Simulation summary

Crystal  Case  Theory  Remark  +2/+1 trap level above the GaAs valence band edge [eV]  0/-1 trap level above the GaAs valence band edge [eV]  -1/-2 trap level above the GaAs valence band edge [eV]
regular As-As bond with added O near the interface of Al2O3 on As-terminated GaAs(001)  d = 1.0 Å into GaAs, interface 1: upper As-term. GaAs(001)/Al2O3  TASK  one site in one model; a metastable level in HSE06; the passivant doesn't stay bonded at the defect; the defect moves or rebonds away from this site; includes a wider rearrangement of the stack; the same calculation in HSE06 missed its lab check  0.58  1.10  0.15